ordered In0.5GaAl0.5Se3 [C2/c, no. 15], (001) surface, d_slab = 9.8 Å; HSE; ionization energy 6.6 eV
SrMg5In2 [Immm]; GGA-PBEsol (remark: doubtful: it relaxed to a cell whose proportions differ from the given one's by over 8%; without LO-TO splitting); highest optical phonon frequency at Γ 265 cm^-1
As2BaMnO8 [C2/m, no. 12]; HSE (remark: not the ground state); theoretical widest band gap in the vicinity of the Fermi level 3.217 eV; theoretical energy separation between the highest filled and lowest empty states 3.217 eV; maximum local spin moment 2.700 μ_B
PdPtSn [P-62m], Al substituting for Sn (next to 6 Pd and 3 Pt), 1 in 9; GGA-PBEsol (remark: doubtful: it relaxed to a cell whose proportions differ from the given one's by over 8%); DOS near E_F (about ±0.4 eV) 0.339 states/eV per atom
InN2Y3 [P63/mmc, no. 194]; vdW-DF3-opt2; DOS near E_F (about ±0.4 eV) 0.411 states/eV per atom
L12 Cu3Pd, scandium substituting for palladium, substitution level 1/8; HSE; DOS near E_F (about ±0.4 eV) 0.250 states/eV per atom
AlCsSe2 [Ama2, no. 40], (110) surface, d_slab = 11.0 Å; PET-MAD-S 1.6+D3(BJ) (machine-learned potential); surface energy 0.5 J/m²
Au2CuTa [P4/mmm, no. 123], neutral gold-on-tantalum antisite, supercell size: 32 atoms; HSE; DOS near E_F (about ±0.4 eV) 0.448 states/eV per atom
ordered Ta0.5Nb0.5Sn2 [I4/mcm, no. 140], lead substituting for tin, substitution level 1/16; r2SCAN+SOC; substitution energy 0.4 eV
CoPtNi2 [I4/mmm], (100) surface, 7.2 Å film; optB88-vdW; theoretical electronic band gap 0.0 eV
AgCdRbSe2 [I-4m2, no. 119]; r²SCAN; mean atomic volume 28 Å³/atom
Ru2VZn [Fm-3m, no. 225], neutral missing zinc atom, supercell size: 32 atoms; GGA-PBEsol; DOS near E_F (about ±0.4 eV) 0.926 states/eV per atom